compound, symmetry, case, functional, lowest zone-center optical phonon frequency (negative if imaginary) [cm^-1]
Ga4BAs5, #119, -, PET-OMAD-S (machine-learned potential), 58.90
C54 RuAl2, -, -0.75% uniaxial strain along [010], PBEsol, 132.3